Ga6TeSe2S3, 2D sheet by PET-OMAD-S (machine-learned potential) (remark: doubtful: the cell and its end members may not have kept one structure) -> mixing enthalpy ΔH_mix with respect to Ga2SeS and Ga2TeS in the same 2D structure -2.759 meV atom⁻¹